First-principles data

In2Al4Sb3As3 (P3m1), on the lattice of Ga2Al4Sb3As3
functional: r²SCAN
nearest-neighbor distance averaged over all atoms: 2.528 angstrom
mean distance between the indium site and the 4 closest atoms: 2.656 angstrom

orthorhombic Hf5ZrMnZn5 (Imm2, #44)
functional: HSE06
DOS within ~0.4 eV of E_F: 0.344 states/eV per atom